Simulation summary

Crystal & Space group & Method & C$_{33}$ [GPa] & C$_{44}$ [GPa] & Hill-averaged Poisson ratio & Theoretical Vickers hardness (H$_v$, empirical model) [GPa] & Polycrystalline longitudinal sound velocity [km s⁻¹] & Isotropic aggregate V$_S$ [km s⁻¹] \\
\hline
In3AlP4 & P-4m2 & LDA & 105.5 & 48.38 & 0.289 & 5.581 & 5.342 & 2.910 \\